Relaxed structures from a DFT study of an O vacancy near the interface of Al2O3 on Ga-terminated GaAs(001)

They can include metastable forms and reference structures, such as a clean host or a free molecule. Learned potentials proposed many of the starting structures, and made any amorphous part.

A periodic cell (Al56As48Ga56H2O94), relaxed in r2SCAN:
256
Lattice="11.3358 0 0 0 11.3358 0 -0.0466 0.1965 31.2178" pbc="T T T"
Ga 10.819 6.066 0.02
Ga 7.828 3.049 0.152
Ga 6.126 4.98 0.179
Ga 8.587 8.676 0.215
O 1.691 4.043 0.336
Ga 2.529 8.849 0.278
Ga 0.079 11.28 0.343
Ga 5.267 0.476 0.531
Ga 2.863 2.885 1.058
As 9.72 4.277 1.392
As 6.969 7.14 1.363
As 1.234 7.157 1.487
As 4.09 10.053 1.72
As 6.976 1.528 1.837
As 9.861 10.049 1.751
As 1.308 1.32 1.948
As 4.42 4.456 1.884
Ga 8.407 5.755 2.898
Ga 5.594 8.537 2.94
Ga 11.181 2.971 2.976
Ga 2.711 5.831 2.989
Ga 11.269 8.531 3.066
Ga 8.425 0.07 3.167
Ga 5.659 2.953 3.319
Ga 2.766 11.33 3.317
As 1.328 4.344 4.415
As 9.817 7.114 4.437
As 4.156 7.204 4.447
As 9.829 1.559 4.504
As 6.98 9.937 4.473
As 4.186 1.495 4.619
As 7.108 4.419 4.559
As 1.305 9.906 4.596
Ga 11.243 0.096 5.905
Ga 2.721 2.942 5.924
Ga 11.262 5.739 5.872
Ga 5.583 5.788 5.884
Ga 8.427 8.54 5.883
Ga 5.618 0.047 5.953
Ga 8.457 2.949 5.961
Ga 2.781 8.553 5.964
As 1.33 1.492 7.344
As 7.033 1.502 7.343
As 4.181 4.355 7.313
As 1.342 7.137 7.34
As 7.003 7.167 7.343
As 9.841 9.986 7.306
As 9.881 4.342 7.359
As 4.188 9.985 7.367
Ga 8.456 0.074 8.734
Ga 5.592 2.923 8.735
Ga 2.779 5.75 8.749
Ga 8.43 5.741 8.749
Ga 11.277 8.593 8.741
Ga 2.764 0.073 8.758
Ga 11.262 2.905 8.768
Ga 5.613 8.586 8.777
As 1.368 4.32 10.141
As 4.196 1.489 10.156
As 9.853 1.471 10.188
As 7.019 4.321 10.185
As 4.18 7.18 10.186
As 9.847 7.175 10.151
As 1.36 9.992 10.204
As 7.052 10.012 10.161
Ga 2.754 2.891 11.544
Ga 11.296 5.758 11.52
Ga 5.645 0.089 11.566
Ga 11.288 0.087 11.624
Ga 8.409 2.859 11.604
Ga 5.613 5.777 11.583
Ga 8.454 8.596 11.582
Ga 2.788 8.585 11.651
As 4.161 4.316 12.917
As 9.908 4.3 12.904
As 1.381 1.517 13.036
As 1.335 7.12 13.019
As 7.006 7.235 13.008
As 4.269 10.039 13.017
As 9.883 9.975 13.032
As 6.995 1.46 13.085
Ga 8.494 5.739 14.217
Ga 2.896 0.156 14.418
Ga 5.495 2.944 14.397
Ga 11.287 2.969 14.425
Ga 2.764 5.653 14.381
Ga -0.002 8.596 14.462
Ga 5.616 8.639 14.537
Ga 8.441 11.322 14.474
As 7.015 4.423 15.578
As 9.888 1.478 15.791
As 4.104 7.115 15.754
As 9.849 7.055 15.761
As 1.617 9.951 15.776
As 1.381 4.301 15.949
As 4.117 1.64 15.987
As 7.114 9.964 16.075
Ga 8.204 2.837 16.889
Ga 0.235 0.17 16.967
Ga 5.678 5.828 17.043
Ga 5.777 0.359 17.228
Ga 0.142 5.977 17.245
Ga 8.293 8.043 17.332
Ga 2.78 8.349 17.434
Ga 2.375 2.697 17.617
O 6.959 1.748 17.886
O 6.684 7.245 17.877
O 1.006 7.617 17.874
H 4.996 4.848 18.055
O 1.265 1.248 18.197
O 11.125 10.418 18.4
O 8.64 3.657 18.459
O 4.249 8.39 18.637
O 4.719 11.154 18.663
O 11.207 5.054 18.835
O 9.566 7.978 18.79
Al 11.248 8.714 18.77
O 2.786 3.793 19.122
O 2.146 9.982 19.395
Al 7.495 2.416 19.511
Al 5.913 7.742 19.495
Al 1.067 11.349 19.59
Al 9.924 3.92 19.694
Al 3.801 9.647 19.832
Al 1.271 4.744 20
Al 5.228 0.589 20.106
Al 4.386 3.767 20.143
O 6.302 3.753 20.073
O 5.202 6.206 20.236
O 6.934 0.697 20.296
O 2.082 6.439 20.264
O 7.449 7.036 20.297
O 9.066 2.353 20.383
O 0.275 3.204 20.381
Al 9.015 7.683 20.533
O 6.096 9.324 20.456
O 0.011 8.52 20.568
O 4.38 2.048 20.68
Al 6.981 5.381 20.698
O 10.905 11.297 20.747
O 8.972 5.031 20.8
O 1.845 0.951 21.041
O 8.812 9.39 20.989
Al 3.677 6.562 21.076
O 3.825 8.37 21.206
Al 7.394 10.464 21.198
O 4.236 10.899 21.213
Al 0.814 7.094 21.321
Al 9.751 1.141 21.352
O 3.511 4.651 21.411
O 0.259 5.41 21.522
Al 10.441 9.796 21.545
Al 0.914 2.285 21.708
Al 3.406 1.072 21.823
O 8.61 0.207 22.214
O 9.807 7.224 22.154
Al 5.054 9.263 22.237
Al 9.944 5.357 22.327
O 6.688 5.219 22.454
O 10.796 1.823 22.631
O 6.494 10.329 22.824
O 2.135 2.871 22.858
O 3.627 6.538 23.009
O 1.18 7.679 22.956
O 6.657 2.048 23.143
Al 3.104 4.514 23.145
O 6.032 7.868 23.103
Al 7.252 3.734 23.244
O 9.055 3.85 23.185
O 10.824 9.682 23.269
O 3.994 0.904 23.484
Al 5.461 6.166 23.486
O 3.765 9.443 23.626
Al 7.651 0.304 23.715
Al 10.83 7.635 23.713
Al 2.739 7.937 23.803
O 4.682 4.439 23.879
Al 9.842 2.472 23.97
O 10.668 5.853 23.979
Al 7.107 8.809 24.204
O 1.489 0.741 24.294
Al 5.373 1.685 24.294
Al 0.375 10.71 24.454
Al 3.083 10.934 24.476
Al 1.515 2.641 24.639
O 2.04 4.489 24.624
O 8.266 10.151 24.554
O 8.776 1.367 24.791
O 6.949 4.056 24.905
O 11.115 3.15 24.969
O 8.502 7.759 24.962
O 1.762 9.72 24.988
O 6.437 0.493 25.194
O 5.581 6.309 25.261
Al 10.842 4.884 25.389
O 2.337 7.21 25.49
O 11.01 8.18 25.465
Al 9.481 9.338 25.514
O 4.775 2.654 25.627
Al 5.211 4.473 25.655
O 6.047 9.016 25.698
O 10.615 10.755 25.822
O 3.959 11.439 25.968
Al 2.234 5.485 26.076
Al 1.315 8.503 26.2
O 9.287 5.207 26.281
Al 7.859 1.012 26.413
O 2.012 2.352 26.404
Al 7.803 4.198 26.356
Al 5.594 10.592 26.394
Al 5.83 7.458 26.538
Al 3.694 1.774 26.64
Al 8.836 7.183 26.665
O 3.75 4.9 26.769
O 0.568 5.287 26.756
O 8.074 2.64 27.006
O 6.29 4.586 27.221
O 8.977 9.023 27.175
O 7.263 6.933 27.505
O 6.648 0.178 27.621
Al 10.511 11.017 27.568
O 4.502 7.281 27.687
O 2.037 9.083 27.728
Al 0.826 2.306 27.799
O 9.05 0.581 27.863
O 4.79 9.882 27.876
O 0.65 0.565 28.023
O 10.647 3.203 28.026
O 9.957 6.944 28.024
Al 10.403 5.206 28.157
O 4.322 1.728 28.267
Al 4.212 5.644 28.374
Al 3.653 8.642 28.418
Al 8.985 2.723 28.518
Al 7.054 5.46 28.537
O 11.028 9.703 28.602
O 8.603 4.58 28.747
Al 4.815 11.359 28.805
Al 9.666 8.585 28.86
Al 1.391 10.395 28.959
O 1.823 2.86 29.153
O 2.738 5.552 29.164
Al 7.68 11.471 29.242
O 2.992 11.317 29.294
Al 3.098 1.735 29.579
O 5.626 5.557 29.552
O -0.016 5.313 29.685
O 8.396 9.845 29.766
O 8.172 1.929 29.878
Al 1.581 4.557 29.896
O 3.443 8.523 30.085
O 5.994 11.455 30.108
H 10.728 0.99 30.425
O 9.743 7.725 30.517
O 1.161 10.197 30.746
O 3.921 1.966 31.089

A periodic cell (Al56As48Ga56H2O94, charge +2), relaxed in r2SCAN:
256
Lattice="11.3358 0 0 0 11.3358 0 -0.0466 0.1965 31.2178" pbc="T T T"
Ga 10.818 6.059 -0.002
Ga 7.821 3.035 0.124
Ga 6.122 4.965 0.157
Ga 8.585 8.672 0.197
O 1.676 4.04 0.346
Ga 2.532 8.839 0.262
Ga 0.078 11.267 0.326
Ga 5.263 0.469 0.514
Ga 2.859 2.876 1.044
As 9.713 4.274 1.375
As 6.968 7.135 1.352
As 1.23 7.152 1.475
As 9.859 10.041 1.743
As 4.084 10.051 1.714
As 6.971 1.525 1.828
As 1.305 1.311 1.939
As 4.417 4.447 1.874
Ga 8.405 5.754 2.883
Ga 5.596 8.533 2.923
Ga 11.176 2.975 2.954
Ga 2.706 5.826 2.969
Ga 11.269 8.527 3.054
Ga 8.422 0.068 3.152
Ga 5.657 2.948 3.307
Ga 2.766 11.328 3.31
As 1.322 4.343 4.401
As 9.814 7.112 4.425
As 4.152 7.202 4.431
As 9.827 1.56 4.488
As 7.105 4.417 4.545
As 6.978 9.936 4.462
As 4.184 1.495 4.611
As 1.304 9.903 4.586
Ga 11.238 0.098 5.9
Ga 2.716 2.948 5.919
Ga 11.259 5.739 5.87
Ga 5.58 5.792 5.88
Ga 8.425 8.541 5.881
Ga 5.62 0.045 5.95
Ga 8.454 2.95 5.956
Ga 2.783 8.552 5.961
As 1.329 1.494 7.333
As 7.035 1.503 7.334
As 4.18 4.357 7.302
As 1.341 7.138 7.331
As 7.001 7.167 7.334
As 9.839 9.988 7.297
As 9.879 4.341 7.352
As 4.187 9.987 7.36
Ga 8.456 0.078 8.744
Ga 5.594 2.93 8.743
Ga 11.273 8.595 8.749
Ga 2.763 0.081 8.769
Ga 11.262 2.906 8.777
Ga 8.428 5.745 8.761
Ga 2.78 5.755 8.758
Ga 5.61 8.588 8.785
As 1.369 4.324 10.135
As 4.201 1.497 10.155
As 9.857 1.473 10.188
As 7.021 4.322 10.186
As 4.179 7.184 10.186
As 9.845 7.178 10.151
As 1.359 9.995 10.198
As 7.051 10.013 10.155
Ga 11.301 5.765 11.537
Ga 5.644 0.091 11.584
Ga 11.293 0.088 11.648
Ga 2.761 2.909 11.565
Ga 8.413 2.861 11.627
Ga 5.616 5.783 11.609
Ga 8.446 8.6 11.602
Ga 2.782 8.592 11.674
As 4.162 4.338 12.934
As 9.914 4.307 12.905
As 1.392 1.524 13.033
As 1.338 7.123 13.027
As 6.998 7.247 13.02
As 4.27 10.035 13.021
As 9.886 9.971 13.036
As 7.005 1.453 13.088
Ga 8.506 5.756 14.238
Ga 2.906 0.163 14.447
Ga 5.499 2.944 14.41
Ga 11.304 2.984 14.44
Ga 2.797 5.706 14.445
Ga -0.012 8.588 14.498
Ga 8.444 11.306 14.504
Ga 5.567 8.615 14.591
As 7.007 4.444 15.557
As 9.9 1.485 15.777
As 9.853 7.045 15.801
As 1.606 9.958 15.771
As 1.389 4.313 15.95
As 4.022 7.207 15.866
As 4.133 1.651 15.992
As 7.097 9.949 16.085
Ga 8.25 2.894 16.874
Ga 0.249 0.197 16.984
Ga 5.622 5.815 17.033
Ga 5.837 0.406 17.241
Ga 0.186 5.986 17.308
Ga 8.222 7.999 17.346
Ga 2.394 2.729 17.642
Ga 2.645 8.614 17.755
O 7.033 1.78 17.858
O 6.672 7.144 17.928
O 0.92 7.685 17.905
H 4.999 4.742 17.983
O 1.309 1.239 18.199
O 8.743 3.685 18.434
O 11.199 10.399 18.413
O 4.329 8.413 18.627
O 4.796 11.271 18.698
O 9.446 7.965 18.839
Al 11.095 8.698 18.795
O 11.29 5.079 18.893
O 2.838 3.886 19.05
O 2.353 9.982 19.246
Al 7.572 2.435 19.487
Al 5.828 7.65 19.518
Al 1.144 11.294 19.58
Al 10.035 3.918 19.683
Al 4.084 9.76 19.812
O 6.401 3.773 20.039
Al 5.235 0.807 20.132
Al 4.412 4.037 20.121
Al 1.4 4.77 20.11
O 4.987 6.034 20.187
O 6.954 0.774 20.289
O 2.003 6.59 20.253
O 9.143 2.362 20.35
O 0.355 3.209 20.385
O 7.328 6.98 20.387
O 6.079 9.349 20.368
Al 8.899 7.675 20.585
O -0.011 8.587 20.571
O 4.378 2.245 20.728
Al 7.162 5.266 20.732
O 10.928 11.284 20.742
O 9.026 5.024 20.795
O 1.886 0.907 21.016
O 8.756 9.381 21.016
Al 3.565 6.655 21.093
O 3.915 8.422 21.174
Al 7.353 10.499 21.16
O 4.299 11.03 21.198
Al 9.775 1.136 21.336
Al 0.709 7.121 21.338
O 3.175 4.683 21.355
O 0.289 5.395 21.573
Al 10.389 9.817 21.569
Al 0.935 2.233 21.689
Al 3.419 1.186 21.852
O 9.828 7.204 22.123
O 8.625 0.205 22.193
Al 9.981 5.328 22.35
Al 5.063 9.272 22.293
O 6.698 5.181 22.445
O 10.814 1.81 22.623
O 6.49 10.346 22.793
O 2.177 2.773 22.857
O 3.619 6.582 22.985
O 1.148 7.69 22.967
O 6.66 2.018 23.145
Al 3.035 4.492 23.122
O 6.057 7.865 23.091
O 9.056 3.824 23.178
Al 7.252 3.699 23.254
O 10.787 9.666 23.291
O 3.998 0.889 23.501
Al 5.444 6.163 23.451
O 3.764 9.438 23.627
Al 7.654 0.287 23.7
Al 10.806 7.633 23.743
O 4.64 4.445 23.807
Al 2.704 7.95 23.825
Al 9.846 2.441 23.962
O 10.646 5.849 23.997
Al 7.131 8.773 24.213
O 1.484 0.705 24.311
Al 5.379 1.653 24.3
O 8.263 10.133 24.54
Al 0.374 10.676 24.465
Al 3.082 10.927 24.476
Al 1.508 2.595 24.642
O 1.997 4.459 24.598
O 8.773 1.347 24.785
O 6.916 4.04 24.899
O 8.537 7.741 24.937
O 11.109 3.119 24.967
O 1.767 9.679 24.98
O 6.441 0.468 25.196
O 5.563 6.292 25.228
Al 10.824 4.852 25.39
O 2.321 7.184 25.492
O 11.008 8.172 25.49
Al 9.482 9.338 25.517
O 4.758 2.651 25.601
Al 5.181 4.465 25.614
O 6.055 8.988 25.689
O 10.613 10.749 25.83
O 3.961 11.421 25.973
Al 2.21 5.457 26.055
Al 1.313 8.479 26.218
O 9.267 5.184 26.273
Al 7.851 0.998 26.407
O 2.01 2.336 26.405
Al 7.772 4.186 26.35
Al 5.596 10.563 26.391
Al 5.821 7.428 26.521
Al 3.696 1.764 26.632
O 3.729 4.879 26.735
Al 8.844 7.163 26.652
O 0.553 5.259 26.753
O 8.05 2.628 27
O 6.256 4.588 27.214
O 8.964 9.004 27.168
O 7.264 6.914 27.476
Al 10.511 11.015 27.574
O 6.642 11.496 27.622
O 4.5 7.25 27.676
O 2.043 9.062 27.737
Al 0.824 2.295 27.8
O 9.046 0.579 27.864
O 4.795 9.853 27.874
O 0.652 0.555 28.029
O 10.64 3.188 28.024
O 9.954 6.924 28.02
Al 10.4 5.185 28.153
O 4.325 1.717 28.26
Al 4.224 5.602 28.344
Al 3.663 8.612 28.42
Al 8.976 2.706 28.504
Al 7.054 5.455 28.521
O 11.026 9.69 28.595
O 8.594 4.564 28.745
Al 9.666 8.569 28.844
Al 4.82 11.342 28.788
Al 1.396 10.383 28.948
O 1.816 2.839 29.162
O 2.769 5.503 29.17
Al 7.675 11.458 29.235
O 3 11.299 29.292
O 5.636 5.551 29.549
Al 3.101 1.719 29.568
O -0.009 5.302 29.678
O 8.396 9.837 29.762
O 8.167 1.922 29.876
Al 1.586 4.539 29.896
O 3.459 8.496 30.09
O 5.99 11.443 30.104
H 10.715 0.984 30.424
O 9.741 7.716 30.511
O 1.162 10.187 30.74
O 3.916 1.958 31.085

A periodic cell (Al56As48Ga56H2O94, charge +2), relaxed in r2SCAN:
256
Lattice="11.3358 0 0 0 11.3358 0 -0.0466 0.1965 31.2178" pbc="T T T"
Ga 8.647 8.739 0.136
O 1.644 4.097 0.253
Ga 2.606 8.766 0.33
Ga 0.192 11.226 0.281
Ga 5.272 0.519 0.504
Ga 2.877 3.008 0.976
As 9.626 4.322 1.28
As 6.896 7.451 1.385
As 1.202 7.14 1.482
As 4.37 4.705 1.729
As 4.062 10.139 1.722
As 9.883 10.123 1.696
As 6.951 1.622 1.8
As 1.303 1.422 1.862
Ga 8.326 5.812 2.776
Ga 11.127 3.076 2.874
Ga 2.675 5.861 3.021
Ga 11.256 8.595 3.022
Ga 5.586 8.736 3.027
Ga 8.428 0.169 3.112
Ga 5.639 3.147 3.172
Ga 2.706 0.108 3.279
As 1.26 4.403 4.397
As 9.75 7.192 4.354
As 4.122 7.304 4.434
As 4.164 1.643 4.511
As 9.823 1.653 4.451
As 7.067 4.535 4.505
As 6.988 10.095 4.499
As 1.277 9.986 4.56
Ga 11.194 5.823 5.832
Ga 5.579 0.206 5.919
Ga 11.211 0.178 5.878
Ga 2.684 3.023 5.89
Ga 8.421 3.037 5.905
Ga 5.543 5.891 5.869
Ga 8.407 8.622 5.865
Ga 2.748 8.645 5.955
As 1.312 1.561 7.313
As 7.011 1.608 7.321
As 4.152 4.43 7.28
As 9.838 4.417 7.327
As 1.298 7.211 7.302
As 6.981 7.246 7.32
As 4.166 10.094 7.327
As 9.822 10.062 7.284
Ga 8.423 0.152 8.722
Ga 5.562 3.013 8.736
Ga 11.231 2.975 8.748
Ga 2.74 5.823 8.731
Ga 11.245 8.661 8.739
Ga 2.736 0.151 8.761
Ga 8.395 5.814 8.75
Ga 5.579 8.674 8.756
As 4.18 1.56 10.148
As 1.344 4.38 10.118
As 9.823 7.234 10.143
As 7.028 10.075 10.141
As 9.836 1.532 10.171
As 6.996 4.386 10.182
As 4.154 7.246 10.158
As 1.34 10.05 10.189
Ga 11.273 5.81 11.53
Ga 5.618 0.143 11.577
Ga 11.265 0.137 11.638
Ga 8.388 2.914 11.62
Ga 2.73 2.962 11.559
Ga 5.581 5.842 11.6
Ga 8.418 8.653 11.592
Ga 2.757 8.636 11.663
As 9.894 4.345 12.905
As 4.14 4.38 12.933
As 1.368 1.563 13.029
As 1.319 7.157 13.021
As 6.981 7.284 13.015
As 9.866 10.009 13.032
As 4.252 10.071 13.011
As 6.989 1.492 13.082
Ga 8.484 5.79 14.248
Ga 2.874 0.181 14.441
Ga 5.475 2.974 14.41
Ga 11.276 3.013 14.449
Ga 2.765 5.735 14.454
Ga 11.296 8.609 14.498
Ga 8.425 11.339 14.509
Ga 5.553 8.652 14.585
As 6.991 4.461 15.563
As 9.88 1.506 15.795
As 9.845 7.056 15.821
As 1.586 9.962 15.767
As 4.022 7.228 15.863
As 4.122 1.651 15.984
As 1.372 4.322 15.959
As 7.09 9.963 16.087
Ga 8.221 2.911 16.904
Ga 0.228 0.189 16.995
Ga 5.623 5.841 17.049
Ga 5.817 0.402 17.252
Ga 0.174 5.976 17.347
Ga 8.22 8.013 17.372
Ga 2.393 2.707 17.632
Ga 2.642 8.593 17.761
O 7.004 1.78 17.879
O 0.911 7.679 17.912
H 5.004 4.778 18.006
O 6.676 7.155 17.959
O 1.307 1.217 18.193
O 11.19 10.389 18.431
O 8.715 3.701 18.46
O 4.32 8.365 18.653
O 4.792 11.235 18.71
Al 11.107 8.687 18.841
O 11.27 5.071 18.932
O 9.436 7.984 18.876
O 2.862 3.861 19.01
O 2.347 9.958 19.229
Al 7.552 2.401 19.515
Al 5.836 7.586 19.57
Al 1.135 11.267 19.582
Al 10.046 3.85 19.686
Al 4.066 9.723 19.818
O 6.396 3.75 20.086
Al 4.403 4.011 20.125
Al 1.4 4.735 20.149
Al 5.214 0.772 20.15
O 4.931 6.023 20.232
O 6.932 0.733 20.319
O 9.158 2.267 20.286
O 0.367 3.144 20.34
O 1.898 6.582 20.298
O 7.359 6.87 20.414
O 6.09 9.285 20.412
Al 8.9 7.648 20.61
O 0 8.576 20.61
O 4.364 2.208 20.747
Al 7.256 5.158 20.833
O 10.916 11.244 20.782
O 9.068 4.872 20.88
O 1.879 0.855 21.006
Al 3.483 6.665 21.062
O 8.752 9.326 21.138
O 3.869 8.414 21.182
Al 7.346 10.465 21.208
O 4.295 10.985 21.215
O 3.087 4.624 21.289
Al 9.757 1.097 21.355
Al 0.59 7.047 21.439
Al 10.418 9.774 21.627
Al 0.919 2.184 21.667
O 0.336 5.256 21.667
Al 3.391 1.157 21.881
O 9.923 7.095 22.065
O 8.587 0.206 22.224
Al 5.022 9.247 22.299
Al 10.019 5.221 22.417
O 6.783 5.168 22.55
O 10.789 1.826 22.613
O 2.204 2.68 22.824
O 6.482 10.292 22.846
O 3.571 6.507 22.932
Al 3.006 4.434 23.046
O 1.087 7.641 23.052
O 6.051 7.833 23.059
O 6.701 2.071 23.284
O 9.048 3.819 23.337
Al 5.412 6.14 23.351
O 10.795 9.64 23.354
O 4.013 0.79 23.51
Al 7.259 3.758 23.547
O 4.655 4.321 23.631
O 3.719 9.353 23.648
Al 7.687 0.297 23.763
Al 2.678 7.846 23.84
Al 10.69 7.575 23.87
Al 9.868 2.412 24.013
O 10.678 5.779 24.044
Al 7.163 8.805 24.111
O 1.521 0.627 24.288
Al 5.374 1.563 24.3
Al 0.42 10.603 24.52
Al 3.103 10.843 24.523
Al 1.566 2.511 24.623
O 2.059 4.388 24.568
O 8.271 10.132 24.562
O 8.811 7.757 24.699
O 8.785 1.343 24.837
O 11.19 3.031 24.97
O 5.283 6.237 25.107
O 6.451 0.43 25.232
O 6.837 4.183 25.194
O 1.798 9.671 25.166
Al 5.029 4.396 25.42
Al 10.896 4.751 25.415
O 4.716 2.591 25.542
O 2.359 7.133 25.522
Al 9.504 9.341 25.52
O 11.063 8.131 25.612
O 6.128 8.897 25.654
O 10.616 10.744 25.831
Al 2.268 5.4 26.028
O 4.02 11.328 26.009
O 9.421 5.089 26.34
Al 1.373 8.398 26.332
Al 7.814 1.099 26.418
O 2.061 2.254 26.381
Al 5.872 7.271 26.369
Al 5.666 10.454 26.417
Al 8.975 7.046 26.512
Al 3.734 1.686 26.63
O 3.768 4.787 26.681
Al 7.628 4.522 26.775
O 0.659 5.173 26.755
O 7.354 6.446 26.827
O 7.947 2.725 27.037
O 8.879 8.866 27.102
Al 10.569 11.051 27.552
O 6.654 11.458 27.649
O 4.665 7.138 27.653
O 9.086 0.615 27.765
Al 0.891 2.26 27.774
O 6.076 4.434 27.861
O 2.166 8.871 27.928
O 0.752 0.503 28.015
O 10.698 3.103 27.994
O 9.965 6.882 28.003
O 4.868 9.747 27.953
Al 10.404 5.135 28.096
O 4.352 1.643 28.254
Al 4.551 5.409 28.262
Al 9.041 2.587 28.42
Al 3.84 8.417 28.516
O 11.052 9.646 28.488
O 8.642 4.476 28.711
Al 9.667 8.513 28.758
Al 4.888 11.294 28.783
Al 1.447 10.312 28.925
O 1.883 2.813 29.125
O 3.116 5.35 29.226
Al 7.711 11.432 29.223
O 3.068 11.217 29.342
Al 6.963 4.687 29.41
Al 3.137 1.669 29.564
O 0.112 5.341 29.565
O 8.442 9.825 29.681
O 8.32 1.748 29.842
Al 1.712 4.556 29.792
O 5.747 5.906 29.77
O 6.025 11.426 30.13
H 10.895 0.841 30.278
O 3.819 8.108 30.317
O 9.762 7.726 30.476
O 1.245 10.034 30.706
O 3.925 1.994 31.079
Ga 10.799 6.226 31.12
Ga 7.698 3.12 31.154
Ga 4.978 6.714 31.189
